formula, symmetry, observed, method, remark, result
TiTaO4, P2/c, -, DFT (r2SCAN), the magnetic order is undecided, largest atomic moment 0.67 μB; magnetisation 0.17 T; size of the spin polarisation at Fermi level 100 %; lead of parallel spins over the best other order 1.5 meV per magnetic atom
inverse trirutile Cr2WO6, P42/mnm, -, "HSE06, on the structure from r2SCAN+U, of the electrons alone, at long wavelengths", -, refractive index in HSE06 2.374; birefringence in HSE06 0.141
ordered Hg0.25Cd0.75Te, P-43m, -, "r2SCAN+rVV10 with the gap of HSE06, with independent particles", -, highest principal long-wave refractive index 2.86; energy of the single oscillator that stands for its dispersion 3.4 eV
SnGeTe2, R3m, -, perturbation theory (r2SCAN), -, "electronic permittivity, as AMSET was given it 17.4"
sodium molybdenum oxide (NaMoO2), P-1, -, DFT (r2SCAN), -, net magnetic moment 0.00 μB per atom
osarsite (AsOsS), P2_1/c, "density = 10.03 g/cm³ (arsenopyrite type, 298 K, X-ray density)", r2SCAN+rVV10, -, density 10.11 g/cm³; energy above competing phases -45 meV/atom; cohesive energy 5.37 eV/atom
aluminum tungsten oxide (AlWO4), Pmn2_1, -, r2SCAN+U, -, bulk modulus 137 GPa
Ta6W intermetallic, Cmmm, -, DFT (r2SCAN), -, net magnetic moment 0.00 μB per atom